Calculated properties

When gaseous Mo(CO)2(PMe3)⁻ (doublet, anion of: dicarbonyl(trimethylphosphine)molybdenum) is calculated with ωB97X-D3(BJ), the Hirshfeld atomic charge of Mo is -0.21 e, the Hirshfeld charge per carbonyl ligand is -0.38 e, the Hirshfeld charge on the trimethylphosphine ligand is -0.03 e, the unpaired spin population on molybdenum from Hirshfeld analysis is 0.92, the Hirshfeld spin population per carbonyl ligand is 0.01 and the Hirshfeld-integrated spin density ρ<sub>s</sub> on the PMe3 group is 0.07.
We ran transition-state theory on r2SCAN+rVV10 on the reaction O-H* + AlMe2(OiPr) → O-AlMe(OiPr)* + CH4 (AlMe2(OiPr) = isopropoxodimethylaluminium) at a full inhibitor layer of (dimethylamino)trimethylsilane (bound by SiMe3(NMe2) + H* → SiC3H9* + C2H7N; 2.8 per nm²), less one molecule per cell, on amorphous SiO2 with 4.1 OH per nm² (1.45 nm² cell, gas at 10 Pa) (remark: not checked against measurements; an unconfirmed saddle; one patch of a glass that a learned potential made; the separated products may be too high; the slab has a lower form; with estimated vibrations) and found that its log10 of net reaction events per site per second at 150 °C, disregarding competing reactions is 2.8, its log10 of net reaction events per site per second at 250 °C, disregarding competing reactions is 1.7 and its log10 of net reaction events per site per second at 350 °C, disregarding competing reactions is 1.0.
We ran HSE06 on r2SCAN geometries on the Ge primary knock-on atom (PKA) in Ge [Fd-3m] (bonded to 4 Ge, 144-atom cell at 0 K, kicked about 3° off [100], 52° from pointing at a bonded neighbour, on a line that passes 1.9 Å from the Ge atom 1.5 Å ahead, one trajectory after a recoil of 17.2 eV) (remark: not checked against measurements) and found that its stored energy of the relaxed damage is 6.43 eV.
When the gas-phase ion-pair formation e⁻ + Mo(iPr)F5 → Mo(iPr)F4⁺ (as loosely held pieces) + F⁻ + e⁻ is calculated with B2GP-PLYP-D3(BJ)//ωB97X-D3(BJ) (remark: not checked against measurements; a ground state's spin is unsure; DFT may falsely share the charge between the ion's pieces), the 0 K thermochemical threshold energy is 8.71 eV.
We ran HSE06 ΔSCF on r2SCAN+rVV10 geometries on a surface Hf atom (bonded to 6 O, and to O of the adsorbate; 1.8 Å below the adsorbate-free surface's top heavy atom; one of 2 alike) beside reacted hexafluoroacetylacetone (enol) (split into C5HF6O2 (on Hf) and H (on O)) on hydroxylated monoclinic HfO2(-111), with 2.3 terminal OH and 2.3 bridging OH per nm² (coverage 0.76 per nm²) (remark: its lab check passed, but had no case like this; its calibration, in a metal, may not carry over; other products may be lower; less sure for a transition metal in a compound) and found that its binding energy E<sub>b</sub> of the hafnium 4f7/2 level with respect to the vacuum level of the surface without adsorbates (calibrated to one measured line) is 21.47 eV.
When Ga-site Er (Er<sub>Ga</sub>) in ZnInGaO<sub>4</sub> (zinc indium gallium oxide) [R3m] (ordered model, neutral) is calculated with r2SCAN, the distance of the erbium atom from its nominal lattice position is 0.04 Å.
We ran TASK on r2SCAN geometries on InP (F-43m) with Mg on 6.25% of the In sites (1.2×10²¹ cm⁻³) (periodic array of neutral dopants, at the undoped r2SCAN+rVV10 lattice, no spin-orbit coupling) (remark: not checked against measurements) and found that its hole–dopant scattering potential (rms matrix element × cell volume) for states 0.76 Å⁻¹ apart and 0.25 eV from the band edge is 24 eV Å³.
We ran RPBE on r2SCAN geometries on the N primary knock-on atom (PKA) in Si<sub>3</sub>N<sub>4</sub> (β-Si3N4 structure, off the threefold axes, bonded to 3 Si, 182-atom cell at 0 K, kicked along [-0.5 1 -0.5 -0.02], 62° from pointing at a bonded neighbour, on a line that passes 0.0 Å from the N atom 4.8 Å ahead, one trajectory after a recoil of 29.7 eV) (remark: not checked against measurements) and found that its max. PE over trajectory frames (perfect lattice taken as zero) is 23.78 eV.
We ran PBEsol on vacancy-compensated Sr-doped Pca2₁ HfO<sub>2</sub> (Sr on 6.25% of cation sites, vacancies on 3.12% of O sites) with the dopants filling adjacent cation planes normal to b in turn (stress-free, Hf30Sr2O62 cell, single domain, axis 1 the long one and 3 along the polarization as counted from fluorite) (remark: not checked against measurements) and found that its elastic stiffness C<sub>44</sub> is 84 GPa, its elastic stiffness C<sub>55</sub> is 71 GPa and its elastic stiffness C<sub>66</sub> is 106 GPa.
When the reaction Ru(C2H5)Cp(CO)* → Ru(C2H5)(CO)* + (Cp)* on Ru(0001) is calculated with harmonic transition-state theory on rev-vdW-DF2 (remark: this method missed its lab check on barriers; DFT didn't follow the whole path), the log₁₀ of the forward rate constant k<sub>f</sub> (s⁻¹) at 200 °C is 8.0, the log₁₀ of the forward rate constant k<sub>f</sub> (s⁻¹) at 300 °C is 9.0, the log₁₀ of the forward rate constant k<sub>f</sub> (s⁻¹) at 400 °C is 9.7 and the log10 of the reverse rate constant in s⁻¹ at 300 °C, per site at unit coverages is 1.1.
We ran HSE06 on Ge-site Zr (Zr<sub>Ge</sub>) in alpha-quartz GeO<sub>2</sub> (remark: less sure for a partly filled d or f shell; the carriers may be the host's own; a charge may not be stable; the host's gap may be too narrow) and found that its transition level ε(2+/0) measured from the VBM is 0.72 eV and its transition level ε(2+/0) measured down from the CBM is 5.14 eV.
We ran HSE06 on r2SCAN geometries on an O atom (bonded to 1 In and 2 Ga; 3.11 Å from the defect) at an O vacancy holding one H (charge -1; as H on metal; the missing O was bonded to 1 In and 3 Ga; nearest metals In at 2.0 Å, Ga at 2.1 Å, Ga at 2.2 Å, Ga at 2.4 Å and Ga at 3.2 Å) in amorphous In-Ga-O with In:Ga = 1:2 (remark: such values missed their lab check; a learned potential made the glass; metals trap two of the electrons, and in HSE06 such forms are almost never as stable as charge +1) and found that its C_Q(¹⁷O) is 4.81 MHz.
We ran ωB97M-V//ωB97X-D3(BJ) on elimination of neutral H<sub>2</sub>O from gaseous AlH<sub>2</sub>(OH<sub>2</sub>)⁻ (a loosely bound anionic complex) to form AlH<sub>2</sub>⁻ (remark: not checked against measurements) and found that its dissociation energy at 0 K is 0.49 eV.
We ran r2SCAN ΔSCF on a Ga atom (neighbours O at 1.87, 1.87 and 1.89 Å; H at 1.56 Å; nearest metal Ga at 3.18 Å; 1.56 Å from the defect) at interstitial H (charge -1; as H on metal; nearest metals Ga at 1.6 Å, Ga at 2.5 Å, Ga at 2.5 Å, In at 2.9 Å and Ga at 3.2 Å) in amorphous In-Ga-O with In:Ga = 1:1 (remark: not checked against measurements; a learned potential made the glass; usually not the lowest form at this charge; without the cell's charged background, about 0.2 eV higher per unit of positive charge) and found that its Ga 2p BE shift vs. mean Ga BE of the defect-free film is -0.23 eV.
When Y-doped ZnO (P63mc, 6.25% of Zn sites substituted, 2.6×10²¹ cm⁻³) (periodic array of neutral dopants, at the undoped r2SCAN lattice, no spin-orbit coupling) is calculated with TASK on r2SCAN geometries (remark: not checked against measurements), the electron–dopant scattering potential (rms matrix element × cell volume) for states 0.60 Å⁻¹ apart and 1.05 eV from the band edge is 38 eV Å³.
We ran LAK on r2SCAN geometries on an O atom (bonded to 1 In and 2 Ga; 3.28 Å from the defect) at interstitial H (charge -1; as a hydroxyl; nearest metals Ga at 2.5 Å, In at 2.5 Å, Ga at 2.6 Å, Ga at 3.0 Å and Ga at 3.0 Å) in amorphous oxide with a metal composition of In:Ga:Zn = 2:3:1 (remark: such values missed their lab check; a learned potential made the glass; it may ionize in a larger cell; metals trap two of the electrons, and in HSE06 such forms are almost never as stable as charge +1) and found that its C_Q(¹⁷O) is 4.80 MHz.
We ran r2SCAN on HSE06 geometries on a N antisite on the Al site (N<sub>Al</sub>) in w-AlN (charge -2, spin 1, about Cs symmetry, nucleus: Al with 4 N at 1.86 to 1.92 Å, 2.89 Å from the atom with the most spin) and found that its aluminum-27 nuclear quadrupole coupling eQV_zz/h is 7.89 MHz and its site spin magnetisation (Voronoi-cell integration) is 0.033 electrons.
We ran r2SCAN-D4/SMD//B3LYP-D4 on the wet chemical oxidation of the Si-Ge bond in SiGe (cluster model Si(GeH<sub>3</sub>)(OH)<sub>2</sub>-GeH<sub>3</sub>) by aqueous HOCl (3 further explicit waters, etchant at 1 mol/L, multistep oxidation) (remark: this method missed its lab check; the change with temperature is unreliable; ωB97M-V's barriers for Ge and SiGe are far above those from measured etch rates) and found that its log10(k<sub>Eyring</sub>/s⁻¹) per bond at 80 °C with 1 mol/L etchant is 3.3.
We ran RPBE//rev-vdW-DF2 on the reaction Al(C2H5)* → Al* + C2H5* on Al/Ni-terminated NiAl(110) and found that its activation energy (E<sub>a</sub>) relative to the adsorbed reactant state is 1.84 eV.
We ran B2GP-PLYP-D3(BJ)//ωB97X-D3(BJ) on the gas-phase dissociative electron attachment e⁻ + AlMe2(NCO) → AlMe(NCO) + CH3⁻ (remark: not checked against measurements) and found that its 0 K thermochemical threshold energy is 3.55 eV.
When an adlayer of CH3 on Ir(111) (1.03 nm² cell) is calculated with optB88-vdW//rev-vdW-DF2, the average chemisorption or physisorption energy per adsorbate at 1.0 per nm², negative if bound is -2.19 eV, the average chemisorption or physisorption energy per adsorbate at 3.9 per nm², negative if bound is -2.19 eV, the average chemisorption or physisorption energy per adsorbate at 5.8 per nm², negative if bound is -2.16 eV, the average chemisorption or physisorption energy per adsorbate at 7.8 per nm², negative if bound is -2.11 eV, the average chemisorption or physisorption energy per adsorbate at 8.7 per nm², negative if bound is -1.99 eV and the average chemisorption or physisorption energy per adsorbate at 9.7 per nm², negative if bound is -1.87 eV.
When the dissociation step *CHCHCCH → *CHCHC + *CH on the (211) facet of Rh is calculated with RPBE//rev-vdW-DF2, the activation energy (E<sub>a</sub>) relative to the adsorbed reactant state is 0.57 eV.
When the Σ7 (321)[-111] symmetric tilt grain boundary in fcc Ag is calculated with r2SCAN (remark: not checked against measurements), the ideal work of separation is 1.64 J/m².
When F⁻-induced rupture of the Si–Si bond in the model silicon cluster SiH<sub>2</sub>(SiH<sub>3</sub>)-SiH<sub>3</sub> in water with NH<sub>4</sub>⁺ present (3 further explicit waters, etchant at 1 mol/L, its parts already together, associative path) is calculated with LC-ωPBE-D3(BJ)/SMD//B3LYP-D4 (remark: this method missed its lab check), the Δ‡G at 25 °C (greatest increase from the reactants or any preceding local minimum) is 125.2 kJ mol⁻¹ and the log10 of the reaction rate per bond in 1/s from the Eyring equation at 25 °C with the preassociated etchant complex at 1 M is -9.1.